crystal & space group & method & remark & formation energy from the elements [eV/atom] \\
\hline
YIn2Cu3O6 & C2/m & MACE-MPA-0+D3(BJ) (machine-learned potential) & - & -1.65 \\
Zr3AlN & Cmcm & GGA-PBEsol & doubtful: it includes the strain energy of another functional's geometry & -1.08 \\